DFT results

When Pt2Mo-type VNi2 (space group Immm) (+1.2% biaxial strain in the (001) plane) is calculated with HISS, the density of electronic states g(E) within roughly 0.2 eV on either side of the Fermi level is 0.558 states/eV per atom, the mean carrier speed at the Fermi energy is 5.411 10⁵ m/s, the E_strained − E_unstrained is 4.196 meV/atom and the average in-plane stress (σxx + σyy)/2 (tensile > 0) is 5.045 GPa.

When Zr₂GeSbTe₂ (space group P4̄m2, #115) is calculated with r2SCAN+D3(BJ), the density of electronic states g(E) within roughly 0.2 eV on either side of the Fermi level is 0.319 states/eV per atom.

When hcp Al (+0.8% strain applied along the [0001] axis) is calculated with PBEsol, the density of electronic states g(E) within roughly 0.2 eV on either side of the Fermi level is 0.426 states/eV per atom and the mean carrier speed at the Fermi energy is 14.65 10⁵ m/s.

When WMo₅N₃ (space group P3m1, #156) (biaxial ε∥ = +2%, (0001) plane) is calculated with vdW-DF-C09, the density of electronic states g(E) within roughly 0.2 eV on either side of the Fermi level is 0.608 states/eV per atom.